Q: What does DFT (r2SCAN) give for Ca8IrAu2 (space group Cm, monoclinic)?
A: The ρλ along the worst axis is 51.7 ×10⁻¹⁶ Ω m².

Q: What does r2SCAN+rVV10 give for MnTl2SiPo4 (space group I-42m)?
A: The nearest-neighbour bond length d(Si–Po) is 2.65 angstrom, the nearest-neighbour bond length d(Mn–Po) is 2.84 angstrom and the nearest-neighbour Tl–Tl distance is 3.51 angstrom.

Task: estimate the DFT (r2SCAN) result for TiTaPd (space group P4/nmm).
Answer: R at λ = 450 nm 56 %, R at λ = 550 nm 62 %, R at λ = 633 nm 59 % and R at λ = 650 nm 58 %

Q: What does r2SCAN+SOC give for C9H10N4O (space group P-1)?
A: The energy separation of the spin-split valence bands is 0.00 meV, the spin-splitting coefficient α_VB is 0.00 eV Å, the conduction-band spin splitting Δ_c is 0.00 meV and the spin-splitting parameter α of the conduction band is 0.00 eV Å.

Q: What does DFT (r2SCAN) give for La2Rh3PdSn2 (space group P3m1, trigonal)?
A: The L* value is 76, the CIELAB red-green coordinate a* is 0.00, the CIELAB b* is 3 and the C* is 3.

Q: What does r2SCAN+rVV10 give for LaNI (space group C2/m, monoclinic)?
A: The hole density-of-states effective mass is 5.0 m0, the effective density of states in the valence band at room temperature is 2.8e+20 per cm³ and the valence-band separation E_v1 − E_v2 is 1.34 eV.

Q: What does r2SCAN+rVV10 give for AgGe2Te4 (space group P-42m, tetragonal)?
A: The σ_abs/V for a small spherical nanoparticle in water at λ = 400–700 nm is 10 μm²/μm³ and the σ_abs/V for a small spherical nanoparticle in water at λ = 700–1350 nm is 6.2 μm²/μm³.

Task: estimate the DFT (r2SCAN) result for Y4PtGe8 (space group Pmm2, orthorhombic).
Answer: density of states at the Fermi energy 0.33 per eV per atom

Task: estimate the r2SCAN+rVV10 result for In2Se2S (space group C2/m, monoclinic).
Answer: sulfur electric field gradient (V_zz) 5.83 ×10²¹ V/m², EFG asymmetry parameter η at the S site 0.61, S quadrupolar coupling magnitude 9.78 MHz and highest pure quadrupole resonance frequency of sulfur 5.18 MHz

Q: What does DFT (r2SCAN) give for CuFeO (space group P4/nmm, tetragonal)?
A: The per-atom electron population of the occupied Cu(3d) states is 9.7, the band center ε_3d − E_F of occupied Cu states is -3.04 eV, the per-atom electron population of the occupied Fe(3d) states is 6.2, the band center ε_3d − E_F of occupied Fe states is -3.98 eV, the per-atom electron population of the occupied O(2p) states is 5.2 and the band center ε_2p − E_F of occupied O states is -5.63 eV.

Task: estimate the r2SCAN+U shifted to the HSE06 gap result for Gd3Fe4AmO12 (space group Pm).
Answer: n(589 nm) at 10° from the b axis 2.16, refractive index at 589 nm in a direction 35° from the a axis 2.19 and n(589 nm) at 36° from c 2.19

Task: estimate the DFT (r2SCAN) result for Ba2Ag4InGa3 (space group P-4m2, tetragonal).
Answer: density of states at the Fermi energy 0.61 per eV per atom

Q: What does r2SCAN+rVV10 give for RbHgICl2 (space group Pmmn, orthorhombic)?
A: The I quadrupolar coupling magnitude is 1237 MHz, the highest pure quadrupole resonance frequency of iodine is 371 MHz, the chlorine electric field gradient (V_zz) is 12.8 ×10²¹ V/m², the EFG asymmetry parameter η at the Cl site is 0.07, the Cl quadrupolar coupling magnitude is 25.2 MHz and the highest pure quadrupole resonance frequency of chlorine is 12.6 MHz.

Q: What does r2SCAN+rVV10 give for Ba2IrN (space group P4/mmm, tetragonal)?
A: The interband imaginary permittivity ε″ at 0.5 eV is 12, the interband imaginary permittivity ε″ at 0.75 eV is 22, the interband imaginary permittivity ε″ at 1 eV is 7.7, the interband imaginary permittivity ε″ at 1.25 eV is 5.8, the interband imaginary permittivity ε″ at 1.5 eV is 6.3 and the interband imaginary permittivity ε″ at 2 eV is 13.

Task: estimate the DFT (r2SCAN) result for Sr4Au3Al (space group Pmm2).
Answer: elastic tensor component C11 45.5 GPa, elastic tensor component C12 31.9 GPa, elastic tensor component C13 28.2 GPa, elastic tensor component C22 56.1 GPa, elastic tensor component C23 32.8 GPa and elastic tensor component C33 46.8 GPa

Task: estimate the DFT (r2SCAN) result for La2ScAgO (space group P4/mmm, tetragonal).
Answer: lanthanum electric field gradient (V_zz) -3.15 ×10²¹ V/m², EFG asymmetry parameter η at the La site 0.18, La quadrupolar coupling magnitude 15.7 MHz, highest pure quadrupole resonance frequency of lanthanum 3.35 MHz, scandium electric field gradient (V_zz) -9.80 ×10²¹ V/m² and EFG asymmetry parameter η at the Sc site 0.00